DFT results

| crystal | space group | method | energy of formation [eV/atom] | expt. |
|---|---|---|---|---|
| Sr4AlNbO8 | P2_1/c | DFT-r2SCAN | -3.20 | - |
| RbBaInBr6 | P-31c | r2SCAN+rVV10 | -1.69 | - |
| C12H10Cl2N2S2 | P2_1/c | r2SCAN+rVV10 | 0.04 | - |
| Rb3TlCd2F9 | P-3m1 | DFT-r2SCAN | -2.56 | - |
| K2TlCuCl4 | Cmcm | r2SCAN+rVV10 | -1.56 | - |
| KBaPdH3 | P6_3/mmc | DFT-r2SCAN | -0.45 | - |
| Na2CaMnCl6 | R3 | r2SCAN+U+rVV10 | -2.13 | - |
| C16H22N10O10 | P-1 | r2SCAN+rVV10 | -0.10 | - |
| V3Ga2N | P4132 | DFT-r2SCAN | -0.69 | - |
| Co3Se4O10Cl2 | C2/m | r2SCAN+U | -1.03 | - |
| KNaPbS2 | C2/m | r2SCAN+rVV10 | -0.97 | - |
| Ca3Cu2Sb3 | Cmcm | DFT-r2SCAN | -0.78 | - |
| ZrNb3Ru4 | Pmmm | DFT-r2SCAN | -0.33 | - |
| ZnSeO4·H2O | C2/c | DFT-r2SCAN | -1.07 | formation enthalpy = -983.07 kJ/mol for ZnSeO4(H2O), or -1.1321 eV/atom (298.15 K, solution calorimetry) |
| Sc4MoSi3 | I4/mcm | DFT-r2SCAN | -0.75 | - |
| Sc5Zr2 | C2/c | DFT-r2SCAN | 0.01 | - |
| TiRuPdAl | P4mm | DFT-r2SCAN | -0.81 | - |
| Ni3RhCu2 | C2/c | DFT-r2SCAN | 0.06 | - |
| SrPdPt3B | P6/mmm | DFT-r2SCAN | -0.71 | - |
| FrHgCmSe3 | Cmcm | r2SCAN+rVV10 | -1.39 | - |
| Pd5Si2 | C2/c | DFT-r2SCAN | -0.60 | - |
| MgAgAu14 | P4/mmm | DFT-r2SCAN | -0.12 | - |
| cubic CsSnCl3 | Pm-3m | r2SCAN+rVV10 | -1.70 | - |
| Si | Ia-3 | DFT-r2SCAN | 0.19 | - |
| NiPd4Zn3 | P4/mmm | DFT-r2SCAN | -0.44 | - |
| Zr4GaAlC2 | P-6m2 | DFT-r2SCAN | -0.79 | - |
| LiAu(IO3)4 | P-1 | r2SCAN+rVV10 | -0.49 | - |
| C13H11N3O3 | Pc | r2SCAN+rVV10 | -0.09 | - |
| HfRhZn | Cmcm | DFT-r2SCAN | -0.74 | - |
| HfTiInN | P-3m1 | DFT-r2SCAN | -1.16 | - |
| Ru4Zn3 | I4/mmm | DFT-r2SCAN | -0.05 | - |
| Ce4Mo4Al7C3 | P-1 | DFT-r2SCAN | -0.43 | - |